Computed values

## otherwise H-covered Si(001)-2×1, band of the Ge-Si stretch of SiH3 bonded to Ge (mixed with the motion of the slab's own bonds; one mode per cell) at the reacting site after the step Si2H6(g) → SiH3* + SiH3* (at the two atoms of one dimer (bare Si and bare Ge)), 2.4 nm² cell
PBEsol results
remark: not checked against measurements; the product may have lower forms; rough, from few k-points
infrared intensity (per cell, summed over both in-plane directions): 0.1 km/mol

## amorphous SiO2 surface model (OH coverage = 4.1 nm⁻²), band of the symmetric Si-Cl stretch of Cl bonded to Si (one mode per cell) at the reacting site after the step O-H* + Si2Cl6 → O-Si(SiCl3)Cl2* + HCl (SiCl3 = trichlorosilyl), cell area 1.5 nm²
PBEsol results
remark: not checked against measurements; one small patch, and a learned potential made the glass; the product may have lower forms; less sure, as it couples to atoms that were held; rough, from few k-points
infrared intensity (per cell, summed over both in-plane directions): 70 km/mol